Simulation summary

PBE predicts that monoclinic ordered Mg0.375Cd0.125Zn0.5Se (space group No. 6) has a hole eff. mass (directional harmonic avg.) of 0.363 mₑ.
PBEsol gives rhombohedral ordered ZnS0.6Se0.4 (space group No. 160) (+3% shear strain between [0001] and [1-100]) a hole eff. mass (directional harmonic avg.) of 0.328 mₑ, a strain energy of 1.542 meV/atom and a shear stress of 0.805 GPa.